Simulation summary

Formula; Space group; System; Method; Result
monoclinic HfTiSe4; No. 10; at 4 GPa; vdW-DF2; DOS within ~0.2 eV of EF 0.229 states/eV per atom
hexagonal Ti4AgInN2; No. 187; -; HSE06 hybrid DFT; DOS within ~0.2 eV of EF 0.392 states/eV per atom
cubic Al2RuCu; No. 225; -; r2SCAN meta-GGA; "DOS within ~0.2 eV of EF 0.378 states/eV per atom; Fermi velocity averaged over the Fermi surface 7.236 10⁵ m/s; polarization-averaged intraband plasma energy 6.561 eV; mean ρ0 × λ over crystal directions 8.955 10⁻¹⁶ Ω m²"
monoclinic Y2CoAl3; No. 8; -; DFT-LDA; DOS within ~0.2 eV of EF 0.816 states/eV per atom
tetragonal Ba2TiTaO6; No. 123; on the lattice of Ba2AlTaO6; r2SCAN meta-GGA; DOS within ~0.2 eV of EF 0.212 states/eV per atom
tetragonal Au3ZnGa2; No. 123; on the lattice of Ir3ZnGa2; vdW-DF; DOS within ~0.2 eV of EF 0.201 states/eV per atom
cubic RhCu2Al; No. 216; -; rSCAN; "DOS within ~0.2 eV of EF 0.410 states/eV per atom; Fermi velocity averaged over the Fermi surface 6.892 10⁵ m/s"
cubic HfFe5; No. 216; +3.6% uniaxial strain along [110], other dimensions held; DFT-LDA; "DOS within ~0.2 eV of EF 0.915 states/eV per atom; spin polarization near EF -23.28 %; maximum atom-resolved spin moment 2.794 μB"
In4N2PAs; R3m; -; r2SCAN meta-GGA; DOS within ~0.2 eV of EF 0.102 states/eV per atom
hexagonal Hf2GaN; No. 194; +1% uniaxial strain along [1-100]; GAM; "DOS within ~0.2 eV of EF 0.327 states/eV per atom; energy difference ΔE with respect to the unstrained lattice 1.186 meV per atom; uniaxial normal stress (compression negative) 2.512 GPa"
tetragonal Al3Cu2; No. 139; at 4 GPa; HSE06 hybrid DFT; DOS within ~0.2 eV of EF 0.264 states/eV per atom
rhombohedral Al2BiSe; No. 166; -; DFT (PBEsol); "DOS within ~0.2 eV of EF 0.343 states/eV per atom; isotropic shear modulus μ (Hill approximation) 24.36 GPa; polycrystalline Young's modulus (Hill) 64.76 GPa; elastic constant C11 95.65 GPa; elastic constant C12 45.34 GPa; elastic constant C13 50.92 GPa"
tetragonal HfNbAs; No. 129; -; optB88-vdW; DOS within ~0.2 eV of EF 0.555 states/eV per atom
trigonal Sn2PbSi; No. 156; on the lattice of Sn2GeSi; r2SCAN meta-GGA; DOS within ~0.2 eV of EF 0.154 states/eV per atom
Ta2InC; R3m; -; mBEEF; "DOS within ~0.2 eV of EF 0.375 states/eV per atom; Fermi velocity averaged over the Fermi surface 5.156 10⁵ m/s"
monoclinic NbTaAl6; No. 12; -; HSE06 hybrid DFT; DOS within ~0.2 eV of EF 0.088 states/eV per atom